Computed values

According to r2SCAN meta-GGA, K2BaSrSb2 in P-4m2 has a harmonic average of the effective mass of holes over crystal directions of 1.219 m₀.

According to DFT (PBEsol), SrCa5S6 in C2/m has a harmonic average of the effective mass of holes over crystal directions of 0.477 m₀, a shear modulus (VRH average) of 40.25 GPa, a VRH Young's modulus of 98.65 GPa, a Poisson's ratio (Voigt–Reuss–Hill average) of 0.226 and a longitudinal sound velocity v_l (polycrystalline) of 6.277 km/s.

According to r2SCAN meta-GGA, SrSnNb2O8 in C2/m (remark: doubtful) has a harmonic average of the effective mass of holes over crystal directions of 1.700 m₀.

According to TASK, orthorhombic Al1 In1 P1 Sb1 in P2221 has a harmonic average of the effective mass of holes over crystal directions of 0.219 m₀.